r²SCAN gives Hf3PtAl3Ge2 (space group P-62m) a ρλ product along the least favorable axis of 30.5 ×10⁻¹⁶ Ω m².
r²SCAN+U gives NiSbAsO6 (space group P-31c) a size of the spin moment per nickel atom with spin-orbit interaction included of 1.76 Bohr magnetons.
r²SCAN gives VMnSi4 (space group C2/m) a net magnetic moment μ of 0.11 Bohr magnetons per atom.
HSE06 gives Sn2TeSe3 (space group Pmn21) a calculated smallest valence-to-conduction band separation at the same k-point of 0.29 eV, a calculated E_gap with SO coupling of 0.25 eV and a calculated minimum direct band gap with spin-orbit coupling of 0.31 eV.